Calculated properties

At the B3PW91 level, SnGeSe2S2 (No. 1) (remark: doubtful: it includes the strain energy of another functional's geometry) shows a mixing enthalpy with respect to Pc GeSeS and Pc SnSeS of -0.267 meV atom⁻¹.
According to r2SCAN+rVV10, the Mn_Nb defect in M-fergusonite lutetium niobate (1/4 substitution) has an energy of substitution of 5.28 eV.
According to N12, the V_P (q = 0) defect (site 1 of 2) in Cd2P2O7 (cadmium pyrophosphate) (No. 2) (44 atoms per supercell) (remark: doubtful) has a theoretical largest energy gap near the Fermi level of 1.232 eV.
According to DFT (r2SCAN), K3LaBr6 (11-20) (No. 148) (4.1 Å thick film) has a VBM depth below vacuum of 6.13 eV.
According to hybrid DFT (HSE06), a (100) film of Sc2Pt5Zn (~8 Å thick, indexed on the ordered crystal's axes) has a workfunction of 3.94 eV.
At the DFT (PBEsol) level, the (11-20) surface of YO (R-3m) (10.7 Å film) shows an E_surf of 1.05 J/m^2.
At the DFT-LDA level, CaMg3Al8 (No. 156) shows an electronic DOS in a window of about ±0.4 eV centered on the Fermi energy of 0.427 states/eV per atom.
According to RS-DDH, the Co_Li defect in LiScHf2O6 (No. 146) (1/4 substitution) (remark: doubtful) has a theoretical largest energy gap near the Fermi level of 3.265 eV.
According to DFT-LDA, the Mn_Nb defect (site 1 of 2) in Nb3Ni5Sb5 (No. 1) (1/6 substitution) (remark: doubtful: it includes the strain energy of another functional's geometry) has an energy of substitution of 2.18 eV.
At the DFT (r2SCAN) level, CuAgSnS2Se (No. 4) shows a crystallographic density D_x of 5.176 g cm⁻³, a mean nearest-neighbour distance of 2.374 Å, a cell length a of 6.910 Å, a b of 6.635 Å, a length of lattice vector c of 6.971 Å and an angle between the a and c axes of the conventional cell of 119.6 deg.
According to r2SCAN+D3(BJ), ordered Ta0.25Nb0.75S2 (No. 44) has a mean interatomic distance between niobium and its 6 nearest neighbouring atoms of 2.471 Å.
At the hybrid DFT (HSE06) level, the V_Al (q = 0) defect in AlNbO4 (aluminum niobate) (No. 13) (relative to the pure elements, supercell of 48 atoms) (remark: doubtful: it includes the strain energy of another functional's geometry) shows a defect formation enthalpy ΔH_f of 14.16 eV.